compound  system  method  remark  typical distance from Al to the nearest Al [Å]  typical distance from Al to the nearest O [Å]  typical distance from Al to the nearest Ru [Å]  typical distance from O to the nearest O [Å]  typical distance from O to the nearest Ru [Å]  typical distance from Ru to the nearest Ru [Å]
amorphous-phase Ru48Al12O40  quenched from the melt  GGA-PBEsol  its elements have begun to separate, so it may depend on the cell's size; a learned potential made the glass  2.82  1.77  3.17  2.54  2.01  2.49